| compound | symmetry | case | theory | remark | E$_f$ [eV/atom] | experiment |
|---|---|---|---|---|---|---|
| orthorhombic Cs$_3$RbPd$_2$H$_4$ | No. 38 | - | vdW-DF3-opt1 | - | -0.3 | - |
| MgTl2P2 | P63/mmc | - | r2SCAN+rVV10 | - | -0.1 | - |
| rock-salt germanium(II) selenide | No. 225 | - | PET-MAD-S 1.6 (machine-learned potential) | doubtful: it includes the strain energy of another functional's geometry | -0.1 | GeSe (Pnma): formation enthalpy = -50.3 kJ/mol, or -0.261 eV/atom (298.15 K, fluorine combustion calorimetry) |
| Cd3Zn2Te5 | Cm | - | DFT-LDA | doubtful: it includes the strain energy of another functional's geometry | -0.3 | - |
| cubic KZnCl$_3$ | No. 221 | - | GGA-PBEsol | - | -1.5 | - |
| cubic UOs$_2$ | No. 227 | - | PET-OMat-S (machine-learned potential) | - | -0.1 | - |
| triclinic Li$_2$C$_2$N$_2$SeS | No. 1 | P1 ordering, 56% unlike pairs | DFT-LDA | doubtful: it includes the strain energy of another functional's geometry | -0.3 | - |
| K2TaNbO6 | Fm-3m | - | BEEF-vdW | - | -2.6 | - |
| tetragonal Y$_2$AsBi | No. 123 | - | r2SCAN+rVV10 | doubtful: it includes the strain energy of another functional's geometry | -1.4 | - |
| orthorhombic ordered Hf$_{0.25}$Ti$_{0.75}$Ge | No. 47 | - | GGA-PBEsol | - | -0.5 | - |
| Pd6In2SnSb | P-6m2 | - | PET-OMat-S (machine-learned potential) | - | -0.4 | - |
| rhombohedral BaCa$_2$Ag$_2$Ga$_2$ | No. 166 | - | PET-OMat-S (machine-learned potential) | - | -0.3 | - |
| cubic CaSnS$_2$ | No. 227 | - | PET-OMat-S+D3(BJ) (machine-learned potential) | - | -1.4 | - |
| trigonal TaSn$_3$S$_8$ | No. 164 | - | DFT-LDA | doubtful: it includes the strain energy of another functional's geometry | -0.6 | - |
| InGa2S3 | C2/m | - | PET-OMAD-S+D3(BJ) (machine-learned potential) | - | -0.6 | - |
| NaTlZn2P2 | P-3m1 | - | HSE | - | -0.3 | - |
| tetragonal LuTi$_2$Ir$_2$ | No. 139 | - | r²SCAN | - | -0.9 | - |
| CaPbTe2 | P4/mmm | - | TPSS | - | -1.1 | - |
| hexagonal Cd$_6$Se$_5$S | No. 189 | - | GGA-PBEsol | - | -0.4 | - |
| rhombohedral Cu$_2$CrBr$_6$ | No. 146 | - | rev-vdW-DF2 | - | -0.7 | - |
| CrNiF6 | R-3 | - | HSE | doubtful: it includes the strain energy of another functional's geometry | -2.5 | - |
| BiAlO3 | P21/m | - | r2SCAN+D3(BJ) | - | -2.3 | - |
| Cd3Pb5O8 | Cm | - | HSE | - | -1.0 | - |
| rhombohedral ScCuO$_3$ | No. 167 | - | HSE | doubtful: it includes the strain energy of another functional's geometry | -1.7 | - |